Simulation summary

Formula; Symmetry; Functional; Remark; ω_max(Γ) [1/cm]
Ti3NbN4; P4/mmm; PBE; without LO-TO splitting; 572
ordered NbAs0.5P1.5; Cm; MACE-MPA-0 (machine-learned potential); without LO-TO splitting; 343